Calculated properties

Mg2Sc3Cu (space group P4/mmm) by PBEsol => lowest zone-centre optic mode frequency (negative when imaginary) 88.20 cm-1
rhombohedral Ga2InB2As5 (space group R3m), at 1.5 gigapascals by PET-OMat-S (machine-learned potential) (remark: without LO-TO splitting) => highest Γ-point phonon frequency 622 cm-1
triclinic GaIn3Sc4O12 (space group P-1) by DD-RSH-CAM => calculated minimum vertical band gap 5.753 eV
Sc2InTe (space group R3m) by HSE06 => cell volume per atom 25.3 Å3/atom
orthorhombic Li3PSe4 (space group Pmn2_1) by r2SCAN => formation energy per atom -0.90 eV atom⁻¹
cubic Al7Zr (space group Fm-3m) by HSE06 => formation energy per atom -0.19 eV atom⁻¹
tetragonal Au2PSe4 (space group I-42m) by HSE06 => calculated bandgap 0.00 eV
monoclinic InTl2KBr4 (space group P2/m) by HSE06 => calculated bandgap 2.49 eV